Within DFT-PBEsol, Al1 Na1 S3 Se1 Zn2 (Cm) is found to have a m_e* of 0.20 m0.

Within sX-LDA, ZnCdSn2Sb4 (I-4) (remark: doubtful: the gap is so narrow that the bands may be inverted) is found to have a m_e* of 0.02 m0.